{"compound": "gaseous MoCl3(OtBu)", "system": "name: (tert-butoxo)trichloromolybdenum", "method": "G0W0@ωB97X-D3(BJ)//ωB97X-D3(BJ)", "remark": "not checked against measurements", "binding energy of occupied level 19, counted from the highest, with levels of like energy grouped [eV]": 16.9, "binding energy of occupied level 20, counted from the highest, with levels of like energy grouped [eV]": 19.2, "binding energy of occupied level 21, counted from the highest, with levels of like energy grouped [eV]": 23.2, "binding energy of occupied level 22, counted from the highest, with levels of like energy grouped [eV]": 24.4, "binding energy of occupied level 23, counted from the highest, with levels of like energy grouped [eV]": 24.8, "binding energy of occupied level 24, counted from the highest, with levels of like energy grouped [eV]": 25.6}
{"compound": "gaseous ZrCp(OH)2", "system": "name: (cyclopentadienyl)dihydroxozirconium", "method": "G0W0@ωB97X-D3(BJ)//ωB97X-D3(BJ)", "remark": "not checked against measurements", "binding energy of occupied level 19, counted from the highest, with levels of like energy grouped [eV]": 36.7}
{"compound": "gaseous CoCl(OH)", "system": "name: chloro(hydroxo)cobalt", "method": "G0W0@ωB97X-D3(BJ)//ωB97X-D3(BJ)", "remark": "not checked against measurements", "binding energy of occupied level 19, counted from the highest, with levels of like energy grouped [eV]": 30.6}
{"compound": "gaseous IrClBr2", "system": "name: dibromochloroiridium", "method": "G0W0@ωB97X-D3(BJ)//ωB97X-D3(BJ)", "remark": "not checked against measurements", "binding energy of occupied level 19, counted from the highest, with levels of like energy grouped [eV]": 13.8, "binding energy of occupied level 20, counted from the highest, with levels of like energy grouped [eV]": 14.6, "binding energy of occupied level 21, counted from the highest, with levels of like energy grouped [eV]": 14.9, "binding energy of occupied level 22, counted from the highest, with levels of like energy grouped [eV]": 15.3, "binding energy of occupied level 23, counted from the highest, with levels of like energy grouped [eV]": 24.5, "binding energy of occupied level 24, counted from the highest, with levels of like energy grouped [eV]": 25.5}
{"compound": "gaseous Rh(acac)2", "system": "name: bis(acetylacetonato)rhodium", "method": "G0W0@ωB97X-D3(BJ)//ωB97X-D3(BJ)", "remark": "not checked against measurements", "binding energy of occupied level 19, counted from the highest, with levels of like energy grouped [eV]": 14.2, "binding energy of occupied level 20, counted from the highest, with levels of like energy grouped [eV]": 14.4, "binding energy of occupied level 21, counted from the highest, with levels of like energy grouped [eV]": 15.0, "binding energy of occupied level 22, counted from the highest, with levels of like energy grouped [eV]": 16.0, "binding energy of occupied level 23, counted from the highest, with levels of like energy grouped [eV]": 16.4, "binding energy of occupied level 24, counted from the highest, with levels of like energy grouped [eV]": 16.6}
{"compound": "gaseous Mo(CO)2(PF3)", "system": "name: dicarbonyl(trifluorophosphine)molybdenum", "method": "G0W0@ωB97X-D3(BJ)//ωB97X-D3(BJ)", "remark": "not checked against measurements", "binding energy of occupied level 19, counted from the highest, with levels of like energy grouped [eV]": 39.1}
{"compound": "gaseous IrCp(SMe2)", "system": "name: (cyclopentadienyl)(dimethyl sulfide)iridium", "method": "G0W0@ωB97X-D3(BJ)//ωB97X-D3(BJ)", "remark": "not checked against measurements; a ground state's spin is unsure", "binding energy of occupied level 19, counted from the highest, with levels of like energy grouped [eV]": 20.1, "binding energy of occupied level 20, counted from the highest, with levels of like energy grouped [eV]": 22.3, "binding energy of occupied level 21, counted from the highest, with levels of like energy grouped [eV]": 22.8, "binding energy of occupied level 22, counted from the highest, with levels of like energy grouped [eV]": 25.2, "binding energy of occupied level 23, counted from the highest, with levels of like energy grouped [eV]": 26.8}
{"compound": "gaseous Fe(CO)(NO)", "system": "name: carbonyl(nitrosyl)iron", "method": "G0W0@ωB97X-D3(BJ)//ωB97X-D3(BJ)", "remark": "not checked against measurements; spin-contaminated", "binding energy of occupied level 19, counted from the highest, with levels of like energy grouped [eV]": 22.0, "binding energy of occupied level 20, counted from the highest, with levels of like energy grouped [eV]": 33.8, "binding energy of occupied level 21, counted from the highest, with levels of like energy grouped [eV]": 35.1}
{"compound": "gaseous Mo(CF3)Cl5", "system": "name: pentachloro(trifluoromethyl)molybdenum", "method": "G0W0@ωB97X-D3(BJ)//ωB97X-D3(BJ)", "remark": "not checked against measurements", "binding energy of occupied level 19, counted from the highest, with levels of like energy grouped [eV]": 23.7, "binding energy of occupied level 20, counted from the highest, with levels of like energy grouped [eV]": 24.5, "binding energy of occupied level 21, counted from the highest, with levels of like energy grouped [eV]": 25.0, "binding energy of occupied level 22, counted from the highest, with levels of like energy grouped [eV]": 25.5, "binding energy of occupied level 23, counted from the highest, with levels of like energy grouped [eV]": 26.1, "binding energy of occupied level 24, counted from the highest, with levels of like energy grouped [eV]": 38.5}
{"compound": "gaseous Zr(NCO)(NMe2)3", "system": "name: tris(dimethylamido)(isocyanato)zirconium", "method": "G0W0@ωB97X-D3(BJ)//ωB97X-D3(BJ)", "remark": "not checked against measurements", "binding energy of occupied level 19, counted from the highest, with levels of like energy grouped [eV]": 36.2}
{"compound": "gaseous HfCl3(NC4H8)", "system": "name: trichloro(pyrrolidino)hafnium", "method": "G0W0@ωB97X-D3(BJ)//ωB97X-D3(BJ)", "remark": "not checked against measurements", "binding energy of occupied level 19, counted from the highest, with levels of like energy grouped [eV]": 24.4, "binding energy of occupied level 20, counted from the highest, with levels of like energy grouped [eV]": 28.4}
{"compound": "gaseous V(OiPr)3", "system": "name: triisopropoxovanadium", "method": "G0W0@ωB97X-D3(BJ)//ωB97X-D3(BJ)", "remark": "not checked against measurements", "binding energy of occupied level 19, counted from the highest, with levels of like energy grouped [eV]": 19.0, "binding energy of occupied level 20, counted from the highest, with levels of like energy grouped [eV]": 19.4, "binding energy of occupied level 21, counted from the highest, with levels of like energy grouped [eV]": 22.4, "binding energy of occupied level 22, counted from the highest, with levels of like energy grouped [eV]": 24.2, "binding energy of occupied level 23, counted from the highest, with levels of like energy grouped [eV]": 29.7, "binding energy of occupied level 24, counted from the highest, with levels of like energy grouped [eV]": 30.2}
{"compound": "gaseous ZrF4(NMe3)", "system": "name: tetrafluoro(trimethylamine)zirconium", "method": "G0W0@ωB97X-D3(BJ)//ωB97X-D3(BJ)", "remark": "not checked against measurements", "binding energy of occupied level 19, counted from the highest, with levels of like energy grouped [eV]": 39.6}
{"compound": "gaseous Ir(OAc)3", "system": "name: tris(acetato)iridium", "method": "G0W0@ωB97X-D3(BJ)//ωB97X-D3(BJ)", "remark": "not checked against measurements", "binding energy of occupied level 19, counted from the highest, with levels of like energy grouped [eV]": 33.6}
{"compound": "gaseous Mo(SiMe3)F5", "system": "name: pentafluoro(trimethylsilyl)molybdenum", "method": "G0W0@ωB97X-D3(BJ)//ωB97X-D3(BJ)", "remark": "not checked against measurements", "binding energy of occupied level 19, counted from the highest, with levels of like energy grouped [eV]": 36.5}
{"compound": "gaseous PtBr4", "system": "name: platinum tetrabromide", "method": "G0W0@ωB97X-D3(BJ)//ωB97X-D3(BJ)", "remark": "not checked against measurements; a ground state's spin is unsure", "binding energy of occupied level 19, counted from the highest, with levels of like energy grouped [eV]": 24.1, "binding energy of occupied level 20, counted from the highest, with levels of like energy grouped [eV]": 24.1, "binding energy of occupied level 21, counted from the highest, with levels of like energy grouped [eV]": 24.8}
{"compound": "gaseous Pt(CO)2(NMe3)", "system": "name: dicarbonyl(trimethylamine)platinum", "method": "G0W0@ωB97X-D3(BJ)//ωB97X-D3(BJ)", "remark": "not checked against measurements", "binding energy of occupied level 19, counted from the highest, with levels of like energy grouped [eV]": 29.5, "binding energy of occupied level 20, counted from the highest, with levels of like energy grouped [eV]": 33.9}
{"compound": "gaseous Ni(CO)3(SMe2)", "system": "name: tricarbonyl(dimethyl sulfide)nickel", "method": "G0W0@ωB97X-D3(BJ)//ωB97X-D3(BJ)", "remark": "not checked against measurements", "binding energy of occupied level 19, counted from the highest, with levels of like energy grouped [eV]": 23.4, "binding energy of occupied level 20, counted from the highest, with levels of like energy grouped [eV]": 25.7, "binding energy of occupied level 21, counted from the highest, with levels of like energy grouped [eV]": 34.5}
{"compound": "gaseous WCl5(PMe3)", "system": "name: pentachloro(trimethylphosphine)tungsten", "method": "G0W0@ωB97X-D3(BJ)//ωB97X-D3(BJ)", "remark": "not checked against measurements", "binding energy of occupied level 19, counted from the highest, with levels of like energy grouped [eV]": 15.8, "binding energy of occupied level 20, counted from the highest, with levels of like energy grouped [eV]": 16.4, "binding energy of occupied level 21, counted from the highest, with levels of like energy grouped [eV]": 18.9, "binding energy of occupied level 22, counted from the highest, with levels of like energy grouped [eV]": 23.4, "binding energy of occupied level 23, counted from the highest, with levels of like energy grouped [eV]": 24.1, "binding energy of occupied level 24, counted from the highest, with levels of like energy grouped [eV]": 24.9}
{"compound": "gaseous MoCp2(OH)2", "system": "name: bis(cyclopentadienyl)dihydroxomolybdenum", "method": "G0W0@ωB97X-D3(BJ)//ωB97X-D3(BJ)", "remark": "not checked against measurements", "binding energy of occupied level 19, counted from the highest, with levels of like energy grouped [eV]": 22.8, "binding energy of occupied level 20, counted from the highest, with levels of like energy grouped [eV]": 27.1, "binding energy of occupied level 21, counted from the highest, with levels of like energy grouped [eV]": 27.5, "binding energy of occupied level 22, counted from the highest, with levels of like energy grouped [eV]": 27.8}
{"compound": "gaseous TaF5(OMe2)", "system": "name: (dimethyl ether)pentafluorotantalum", "method": "G0W0@ωB97X-D3(BJ)//ωB97X-D3(BJ)", "remark": "not checked against measurements", "binding energy of occupied level 19, counted from the highest, with levels of like energy grouped [eV]": 36.5}
{"compound": "gaseous Hf(MeCp)(NMe2)3", "system": "name: tris(dimethylamido)(methylcyclopentadienyl)hafnium", "method": "G0W0@ωB97X-D3(BJ)//ωB97X-D3(BJ)", "remark": "not checked against measurements", "binding energy of occupied level 19, counted from the highest, with levels of like energy grouped [eV]": 19.4, "binding energy of occupied level 20, counted from the highest, with levels of like energy grouped [eV]": 21.3, "binding energy of occupied level 21, counted from the highest, with levels of like energy grouped [eV]": 22.4, "binding energy of occupied level 22, counted from the highest, with levels of like energy grouped [eV]": 23.8, "binding energy of occupied level 23, counted from the highest, with levels of like energy grouped [eV]": 26.6, "binding energy of occupied level 24, counted from the highest, with levels of like energy grouped [eV]": 26.9}
{"compound": "gaseous Zn(EtCp)", "system": "name: (ethylcyclopentadienyl)zinc", "method": "G0W0@ωB97X-D3(BJ)//ωB97X-D3(BJ)", "remark": "not checked against measurements", "binding energy of occupied level 19, counted from the highest, with levels of like energy grouped [eV]": 24.6, "binding energy of occupied level 20, counted from the highest, with levels of like energy grouped [eV]": 26.8}
{"compound": "gaseous Rh(hfac)(C2H4)2", "system": "name: bis(ethylene)(hexafluoroacetylacetonato)rhodium", "method": "G0W0@ωB97X-D3(BJ)//ωB97X-D3(BJ)", "remark": "not checked against measurements", "binding energy of occupied level 19, counted from the highest, with levels of like energy grouped [eV]": 15.9, "binding energy of occupied level 20, counted from the highest, with levels of like energy grouped [eV]": 16.5, "binding energy of occupied level 21, counted from the highest, with levels of like energy grouped [eV]": 16.8, "binding energy of occupied level 22, counted from the highest, with levels of like energy grouped [eV]": 17.0, "binding energy of occupied level 23, counted from the highest, with levels of like energy grouped [eV]": 17.3, "binding energy of occupied level 24, counted from the highest, with levels of like energy grouped [eV]": 18.3}
{"compound": "gaseous SiCl2(NHtBu)", "system": "name: (tert-butylamido)dichlorosilicon", "method": "G0W0@ωB97X-D3(BJ)//ωB97X-D3(BJ)", "remark": "not checked against measurements", "binding energy of occupied level 19, counted from the highest, with levels of like energy grouped [eV]": 19.1, "binding energy of occupied level 20, counted from the highest, with levels of like energy grouped [eV]": 22.8, "binding energy of occupied level 21, counted from the highest, with levels of like energy grouped [eV]": 24.7, "binding energy of occupied level 22, counted from the highest, with levels of like energy grouped [eV]": 24.9, "binding energy of occupied level 23, counted from the highest, with levels of like energy grouped [eV]": 25.6, "binding energy of occupied level 24, counted from the highest, with levels of like energy grouped [eV]": 28.1}